First-principles data

At the r2SCAN on HSE06 geometries level, a W-on-Hf substitution adjacent to a Zr-on-Hf substitution in monoclinic hafnium oxide (charge +1, spin 1/2, about C1 symmetry, nucleus: O with 1 W at 1.95 Å and 2 Hf at 2.12 to 2.21 Å, 1.95 Å from the atom with the most spin) (remark: in a test radical the isotropic part was over 25% off the all-electron value) shows a ¹⁷O isotropic hyperfine coupling constant of -2.93 MHz and an anisotropic part b of the ¹⁷O hyperfine interaction (A∥ = a_iso + 2b) of -5.50 MHz. At the PBEsol on HSE06 geometries level, S on O's site in α-Al2O3 (R-3c) (charge +1, spin 1/2, about C2 symmetry, nucleus: O with 4 Al at 1.83 to 1.98 Å, 2.91 Å from the atom with the most spin, mean of 2 alike) (remark: this charge is never the stable one) shows a ¹⁷O isotropic hyperfine coupling constant of -1.43 MHz, an anisotropic part b of the ¹⁷O hyperfine interaction (A∥ = a_iso + 2b) of -2.39 MHz and a ∫(ρ↑ − ρ↓) dV over the atom's Voronoi cell of 0.014 electrons. According to DD-PBE0 on HSE06 geometries, a B-on-Si substitution adjacent to an interstitial Na atom in low quartz (silica) (charge -1, spin 1/2, about C1 symmetry, nucleus: O with 2 Si at 1.62 to 1.63 Å, 3.26 Å from the atom with the most spin) (remark: this charge is never the stable one) has a ¹⁷O isotropic hyperfine coupling constant of -18.1 MHz, an anisotropic part b of the ¹⁷O hyperfine interaction (A∥ = a_iso + 2b) of -2.76 MHz, a ¹⁷O nuclear quadrupole coupling e²Qq/h of -5.70 MHz and a ∫(ρ↑ − ρ↓) dV over the atom's Voronoi cell of 0.036 electrons. At the r2SCAN on HSE06 geometries level, Os on Mg's site in MgO (Fm-3m) (charge +2, spin 1, about D4h symmetry, nucleus: O with 6 Mg at 2.05 to 2.13 Å, 4.68 Å from the atom with the most spin, mean of 16 alike) (remark: in a test radical the isotropic part was over 25% off the all-electron value) shows a ¹⁷O isotropic hyperfine coupling constant of -0.28 MHz and an anisotropic part b of the ¹⁷O hyperfine interaction (A∥ = a_iso + 2b) of -0.21 MHz. According to DD-PBE0 on HSE06 geometries, a Zn-on-In substitution adjacent to a Zn-on-In substitution in bixbyite indium oxide (Ia3̄) (charge -1, spin 1/2, on the In site with 6 O at a mean 2.18 Å and the In site with 6 O at a mean 2.19 Å, about C1 symmetry, nucleus: O with 1 Zn at 2.07 Å and 2 In at 2.25 Å, with the most spin) (remark: this charge is never the stable one) has a ¹⁷O isotropic hyperfine coupling constant of -36.3 MHz, an anisotropic part b of the ¹⁷O hyperfine interaction (A∥ = a_iso + 2b) of -111 MHz, a ¹⁷O nuclear quadrupole coupling e²Qq/h of -12.9 MHz and a ∫(ρ↑ − ρ↓) dV over the atom's Voronoi cell of 0.736 electrons. At the DFT-HSE06 level, B on Al's site next to O on N's site in wurtzite AlN (P63mc) (charge 0, spin 1/2, about Cs symmetry, nucleus: O with 3 Al at 1.82 to 1.83 Å, part of the defect, 2.96 Å from the atom with the most spin) shows a ¹⁷O isotropic hyperfine coupling constant of -0.31 MHz, an anisotropic part b of the ¹⁷O hyperfine interaction (A∥ = a_iso + 2b) of -0.24 MHz, a ¹⁷O nuclear quadrupole coupling e²Qq/h of 3.32 MHz, an asymmetry parameter of the electric-field-gradient (EFG) tensor of 0.02 and a ∫(ρ↑ − ρ↓) dV over the atom's Voronoi cell of 0.002 electrons. According to PBEsol on HSE06 geometries, an Ir-on-Ge substitution in rutile germanium dioxide (P4₂/mnm) (charge +1, spin 1, about D2h symmetry, nucleus: O with 3 Ge at 1.88 to 1.92 Å, 3.46 Å from the atom with the most spin, mean of 4 alike) has a ¹⁷O isotropic hyperfine coupling constant of -2.54 MHz, an anisotropic part b of the ¹⁷O hyperfine interaction (A∥ = a_iso + 2b) of -0.48 MHz, a ¹⁷O nuclear quadrupole coupling e²Qq/h of 7.83 MHz and a ∫(ρ↑ − ρ↓) dV over the atom's Voronoi cell of 0.007 electrons. At the DFT-HSE06 level, a La-on-Hf substitution adjacent to a P-on-Si substitution in hafnium silicate (HfSiO₄) (I4₁/amd) (charge -1, spin 1/2, about C1 symmetry, nucleus: O with 1 P at 1.67 Å and 2 Hf at 2.07 to 2.21 Å, 1.67 Å from the atom with the most spin) (remark: this charge is never the stable one) shows a ¹⁷O isotropic hyperfine coupling constant of -136 MHz, an anisotropic part b of the ¹⁷O hyperfine interaction (A∥ = a_iso + 2b) of -26.7 MHz, a ¹⁷O nuclear quadrupole coupling e²Qq/h of -4.07 MHz, an asymmetry parameter of the electric-field-gradient (EFG) tensor of 0.24, a ∫(ρ↑ − ρ↓) dV over the atom's Voronoi cell of 0.164 electrons and a Ns↑ − Ns↓ in the atom's PAW sphere of 0.015 electrons. At the PBEsol on HSE06 geometries level, a Cu-on-Zn substitution adjacent to a Li-on-Zn substitution in zinc oxide (ZnO) (charge 0, spin 1, about Cs symmetry, nucleus: O with 1 Cu at 1.85 Å, 2 Zn at 1.97 Å and 1 Li at 2.17 Å, 1.85 Å from the atom with the most spin) shows a ¹⁷O isotropic hyperfine coupling constant of -9.91 MHz, an anisotropic part b of the ¹⁷O hyperfine interaction (A∥ = a_iso + 2b) of -14.5 MHz, a ¹⁷O nuclear quadrupole coupling e²Qq/h of -2.64 MHz and a ∫(ρ↑ − ρ↓) dV over the atom's Voronoi cell of 0.259 electrons. At the PBEsol on HSE06 geometries level, a Mg-on-Zr substitution adjacent to an O vacancy defect in monoclinic zirconia (P2₁/c) (charge +1, spin 1/2, on the O site with 3 Zr at a mean 2.09 Å, about C1 symmetry, nucleus: O with 2 Zr at 2.01 to 2.12 Å and 1 Mg at 2.12 Å, 2.57 Å from the atom with the most spin) (remark: this charge is never the stable one) shows a ¹⁷O isotropic hyperfine coupling constant of -15.3 MHz, an anisotropic part b of the ¹⁷O hyperfine interaction (A∥ = a_iso + 2b) of -20.3 MHz, a ¹⁷O nuclear quadrupole coupling e²Qq/h of 2.02 MHz and a ∫(ρ↑ − ρ↓) dV over the atom's Voronoi cell of 0.131 electrons. According to DFT-HSE06, Li on Ga's site next to interstitial Li in β-Ga2O3 (C2/m) (charge 0, spin 1/2, on the Ga site with 4 O at a mean 1.84 Å, about C1 symmetry, nucleus: O with 2 Ga at 1.88 to 2.00 Å and 1 Li at 1.90 Å, with the most spin) (remark: a lower, rearranged state exists) has a ¹⁷O isotropic hyperfine coupling constant of -66.7 MHz, an anisotropic part b of the ¹⁷O hyperfine interaction (A∥ = a_iso + 2b) of -124 MHz, a ¹⁷O nuclear quadrupole coupling e²Qq/h of -12.6 MHz, an asymmetry parameter of the electric-field-gradient (EFG) tensor of 0.59, a ∫(ρ↑ − ρ↓) dV over the atom's Voronoi cell of 0.805 electrons and a Ns↑ − Ns↓ in the atom's PAW sphere of 0.014 electrons. According to PBEsol on HSE06 geometries, an Al-on-Y substitution in cubic yttrium oxide (charge -1, spin 1/2, on the Y site with 6 O at a mean 2.28 Å, about C1 symmetry, nucleus: O with 4 Y at 2.21 to 2.28 Å, 4.14 Å from the atom with the most spin) has a ¹⁷O isotropic hyperfine coupling constant of -13.1 MHz, an anisotropic part b of the ¹⁷O hyperfine interaction (A∥ = a_iso + 2b) of -2.35 MHz and a ∫(ρ↑ − ρ↓) dV over the atom's Voronoi cell of 0.055 electrons.